According to GAM, Cd1 Na1 P1 (P63/mmc) has a lowest q = 0 optical phonon frequency ν_opt (minus sign if imaginary) of 36.93 cm⁻¹.
According to GGA-PBEsol, Au5In (P4/mmm) has a heat of formation of -0.1 eV/atom.
According to HSE, MoV2B6 (P6/mmm) has a theoretical bandgap energy of 0.0 eV.
According to GW (G0W0 from r2SCAN), YInCu2O4 (P2/m) has a theoretical bandgap energy of 2.5 eV.
At the HSE level, As4 Ga3 In1 (I-42m) (pressure: 1.5 GPa) shows a theoretical bandgap energy of 1.1 eV. Experiment gives In0.25Ga0.75As (alloy, F-43m) a band gap of 1.18 eV (film, strained on GaAs, optical measurement).
At the HSE level, Cl4 F4 K1 Rb3 (Amm2) (+1.8% [001]/[100] shear strain) shows an avg. NN distance rNN of 2.420 Å, a minimum first-shell distance around Cl of 2.037 Å and a d_max from Cl to its first coordination shell of 2.504 Å.
According to r2SCAN+SOC, Rb2GaF5 (P4/mmm) has a theoretical bandgap energy of 6.7 eV.
At the r2SCAN+D3(BJ) level, Ga1 O1 P1 S1 Se2 (P1) (remark: doubtful: it includes the strain energy of another functional's geometry) shows an energy relative to the composition-weighted average of GaPOS3 and GaPOSe3 in their P1 forms of -1.319 meV per atom.
At the HISS level, Cu1 La1 Pd1 Zn1 (R3m) (ε_biax = -1.2% in the (11-20) plane) shows a N(E) within ~0.2 eV of EF of 0.455 states/eV per atom, a mean carrier speed at the Fermi energy of 6.252 10⁵ m/s, an E(ε) − E(0) of 2.371 meV per atom and a ⟨σ∥⟩ (tension positive) of -1.575 GPa.
According to PBEsol+SOC, Cu1 Ni5 (P4/mmm) has a total magnetic moment per atom of 0.5 μ_B/atom.
At the r2SCAN+D3(BJ) level, 3R-WS2 (R3m) (-2.4% uniaxial strain parallel to [1-100]) shows a lowest q = 0 optical phonon frequency ν_opt (minus sign if imaginary) of 300.3 cm⁻¹.
At the r2SCAN+rVV10 level, Pt3 S8 W1 (P-3m1) shows a lowest q = 0 optical phonon frequency ν_opt (minus sign if imaginary) of 21.41 cm⁻¹.
At the DFT-LDA level, Mg4 S1 Se1 Te2 (Amm2) shows a volume of 28 Å3/atom.
According to GGA-PBEsol, Cs1 K3 Se4 Zn2 (Cm) has an elastic Debye temperature θD of 164.4 K.
According to HISS+SOC, YAgCuIn (F-43m) (on the lattice of ScAgCuIn) has a theoretical bandgap energy of 0.0 eV.
According to GGA-PBEsol, Ag1 In1 Se4 Si1 (I-4) (remark: without LO-TO splitting) has a highest phonon wavenumber at q = 0 (without LO–TO splitting) of 407 cm⁻¹.